r2SCAN+rVV10 run on a-HfO2 surface, F surface density 6.7 nm⁻², etch step *HfF5 + *O + HF(g) + H2O(g) → *HfF5-F + *O-H + H2O(g) (HF splitting its H-F bond over HfF5 and O, with H2O as the proton's relay), at a site where one Hf atom starts bonded to F at 1.89, F at 2.06, F at 2.09, F at 2.15, F at 2.16, O at 1.96 Å, 1.19 nm² cell (remark: one patch of a glass that a learned potential made; one site of one small amorphous model; the saddle may be that of another motion; the surface is metastable, as it has a lower form) finished: zero-point correction to the activation barrier (from the adsorbed state) = -0.02 eV, zero-point correction to the transition-state energy (relative to the separated reactants) = 0.17 eV
optB88-vdW//r2SCAN+rVV10 run on clean (100) surface of TiN, reaction Ru(dmbd)(CO)3 → Ru(dmbd)(CO)2* + CO* (Ru(dmbd)(CO)3 = tricarbonyl(2,3-dimethylbutadiene)ruthenium) at a full inhibitor layer of butanethiol (bound by BuSH → C4H9S* + ½ H2; 5.6 per nm²), less one molecule per cell,, 1.78 nm² cell (remark: not checked against measurements; a spectator ligand has slipped on or left its metal; other bonds change too; the inhibitors move aside, over an unknown barrier; the reference layer relaxed to a lower form) finished: reaction energy (from the separated reactants to the adsorbed products) = 1.83 eV
HSE06 run on the Σ9 (114)[1-10] symmetric tilt grain boundary in diamond-cubic Ge (remark: from thin grains and few k-points, so it can be tenths of an eV off; a lower structure may exist; may depend on the cell's size; the boundary is a wide layer) finished: calculated band gap = 1.20 eV, highest occupied level relative to the bulk valence band maximum = -0.36 eV, lowest empty level relative to the bulk conduction band minimum = 0.14 eV
HSE06 run on diamond cubic silicon, interstitial H atom paired with substitutional Au, net spin 2 μB at charge 0 and 1 μB at charge -1 (remark: the spin is unsure) finished: mass-weighted displacement ΔQ between the charge states (0/-1) = 3.74 amu^½ Å, largest displacement of an atom between the charge states (0/-1) = 0.74 Å
detailed balance with unit sticking on r2SCAN+rVV10//rev-vdW-DF2 run on CH3CH(CH3)NCHCH3 adsorbed on Al-terminated θ-CuAl2(001) (remark: the same calculation in rev-vdW-DF2 missed its lab check on binding energies) finished: log10 of the desorption rate constant in s⁻¹ (200 °C) = -5.9, log10 of the desorption rate constant in s⁻¹ (300 °C) = -1.6, log10 of the desorption rate constant in s⁻¹ (400 °C) = 1.4
rev-vdW-DF2 run on layer of NH2 adsorbates on the mixed Sc–Si termination of ScSi(010) (axis convention c < a < b), 1.16 nm² cell finished: work function (0.9 per nm²) = 2.91 eV, mean Bader charge per adsorbate (0.9 per nm²) = -0.71 e, work function (3.4 per nm²) = 2.85 eV, mean Bader charge per adsorbate (3.4 per nm²) = -0.70 e, work function (5.2 per nm²) = 2.90 eV, mean Bader charge per adsorbate (5.2 per nm²) = -0.70 e
RPBE//rev-vdW-DF2 run on elementary step Al(CH3)2* + * → Al(CH3)* + CH3* on Ru(10-11) finished: activation barrier from the adsorbed reactant = 0.03 eV
ωB97M-V//ωB97X-D3(BJ) run on the gas-phase dissociation InH(NMe2)2⁻ → InH(NMe2) + NMe2⁻ (remark: not checked against measurements) finished: dissociation energy at 0 K = 2.61 eV
RPBE on r2SCAN+rVV10 geometries run on zero-bias MIM junction of FE Hf0.5Zr0.5O2(001) (Pca2_1) with Mo(110) on both sides, 8 cation planes thick, ordered alloy, bcc Mo strained to fit the film, abrupt single-domain model, polarization counted from cubic fluorite, with Ta in place of all the outermost cations and 1/2 O added for each outermost cation at its top interface, polarized toward the top interface (remark: not checked against measurements) finished: out-of-plane electric field in the film (negative if it opposes the polarization) = -2.2 MV/cm
r2SCAN+rVV10 run on amorphous SiO2 with a surface Si-CH3 density of 4.1 nm⁻², etch step (*O)3Si(CH3) + H2O(g) → (*O)2Si(CH3)(OH) + *OH (H2O breaking the Si-O back bond), at the Si that starts bonded to O at 1.62, O at 1.64, O at 1.67 and C at 1.85 Å, whose 1.62 Å bond breaks, 1.45 nm² cell (remark: one patch of a glass that a learned potential made; one site of one small amorphous model) finished: zero-point correction to the activation barrier (from the adsorbed state) = -0.04 eV, zero-point correction to the transition-state energy (relative to the separated reactants) = 0.02 eV, zero-point correction to the adsorption energy before reaction = 0.06 eV
LAK on r2SCAN geometries run on InGaZnO4 quenched into the amorphous state at 270 K ps⁻¹, O atom (bonded to 2 In and 1 Zn; 2.73 Å from the defect) at interstitial H (charge -1; as H on metal; nearest metals In at 1.8 Å, In at 2.8 Å, Zn at 3.1 Å, Ga at 3.1 Å and Zn at 3.3 Å) (remark: such values missed their lab check; a learned potential made the glass; usually not the lowest form at this charge) finished: quadrupole coupling C_Q of ¹⁷O = 4.00 MHz
PBE0-D3(BJ)//ωB97X-D3(BJ) run on gas-phase dissociative ionization e⁻ + BH2Me → BHMe⁺ + H + 2 e⁻ (remark: not checked against measurements) finished: thermochemical threshold energy at 0 K = 11.32 eV
r2SCAN on HSE06 geometries run on 4H-silicon carbide (P63mc, hexagonal), vacant Si site paired with a N dopant on a C site, 4H polytype, charge -2, spin 1/2, on the hexagonal site of C and the quasi-cubic site of Si, about C1 symmetry, nucleus: Si with 4 C at 1.83 to 1.90 Å, 1.83 Å from the atom with the most spin, the lower in isotropic coupling's size of 2 such (remark: the isotropic part lacks core polarization) finished: isotropic ²⁹Si hyperfine coupling a = 30.8 MHz, axial ²⁹Si hyperfine coupling b (A∥ = a + 2b) = 0.82 MHz
ωB97X-D3(BJ) run on gaseous SbBr3⁻, doublet, anion of: antimony tribromide finished: zero-point energy = 0.046 eV
r2SCAN+rVV10 run on pristine molybdenum (110) substrate, surface Mo atom (bonded to 10 Mo, and to 2 Cl and P of the adsorbate; 0.3 Å above the adsorbate-free surface's top heavy atom) beside reacted PCl3 (split into P (on Mo) and 3 × Cl (on Mo)), coverage 0.89 per nm² (remark: other products may be lower) finished: shortest bond length Mo-Mo = 2.67 Å, longest bond length Mo-Mo = 3.32 Å, shortest bond length Mo-Cl (to the adsorbate) = 2.61 Å, longest bond length Mo-Cl (to the adsorbate) = 2.62 Å, bond length Mo-P (to the adsorbate) = 2.68 Å
r2SCAN + Boltzmann transport with a constant mean free path run on half-Heusler BiCuMg, r2SCAN structure (remark: not checked against measurements) finished: transverse orbital magnetoresistance Δρ/ρ (averaged over three axes, with field times mean free path at 100 T nm) = 1.9 %, transverse orbital magnetoresistance Δρ/ρ (averaged over three axes, with field times mean free path at 1000 T nm) = 68 %, longitudinal orbital magnetoresistance Δρ/ρ (averaged over three axes, with field times mean free path at 100 T nm) = 1.5 %, longitudinal orbital magnetoresistance Δρ/ρ (averaged over three axes, with field times mean free path at 1000 T nm) = 23 %